At the PBEsol on HSE06 geometries level, an O dopant on a N site neighboring a B dopant on an Al site in AlN (charge 0, spin 1/2, about Cs symmetry, nucleus: Al with 4 N at 1.88 to 1.94 Å, 3.25 Å from the atom with the most spin) shows an e²qQ/h of ²⁷Al of -2.46 MHz and a Voronoi atomic spin population ρ of 0.023 electrons.
According to PBEsol on HSE06 geometries, an Ir interstitial defect in alpha-Al₂O₃ [R3̄c] (charge 0, spin 1/2, about C1 symmetry, nucleus: Al with 4 O at 1.76 to 2.01 Å and 1 Ir at 2.18 Å, 2.18 Å from the atom with the most spin) (remark: this charge is never the stable one) has an e²qQ/h of ²⁷Al of -21.5 MHz and a Voronoi atomic spin population ρ of -0.011 electrons.